Simulation summary

At the HSE06 level, tetragonal BeSe4Tl2 (space group I-42m) shows a calculated least direct gap of 0.97 eV.
At the r2SCAN+U level, Cs2LiFeF6 (space group P4/mmm) shows a calculated least direct gap of 3.45 eV.
At the r²SCAN level, monoclinic NaO8P2Ru (space group C2/m) shows a calculated least direct gap of 0.90 eV.
According to HSE06, K3SrMgSbO6 (space group C2) has a calculated least direct gap of 4.54 eV.